Calculated properties

Q: What does r2SCAN give for an In atom (bonded to 4 O and 1 H; to 5 O without the defect; 2.12 Å from the defect) at interstitial H (charge -1; as H on metal; nearest metals Zn at 1.6 Å, In at 2.1 Å, Zn at 2.1 Å, Ga at 3.0 Å and In at 3.2 Å) in low-density amorphous InGaZnO4 (4.75 g/cm³) (remark: not checked against measurements; a learned potential made the glass; usually not the lowest form at this charge; without the cell's charged background, about 0.2 eV higher per unit of positive charge; with the core hole its sign may differ)?
A: The In 1s BE shift (initial state only) vs. mean In BE of the defect-free film is 0.15 eV and the initial-state contribution to the In 1s binding energy shift, referenced to the same atom with no defect present is -0.24 eV.